Computed values

## a-InGaZnO4, O atom (bonded to 3 In and 1 Ga; 3.61 Å from the defect) at an O vacancy holding one H (charge +1; as H on metal; the missing O was bonded to 1 In and 3 Zn; nearest metals Zn at 1.9 Å, Zn at 2.0 Å, In at 2.0 Å, Zn at 2.8 Å and Zn at 3.3 Å)
HSE06 on r2SCAN geometries results
remark: such values missed their lab check; a learned potential made the glass; includes a lasting rearrangement of the glass
quadrupole coupling C_Q of ¹⁷O: -1.68 MHz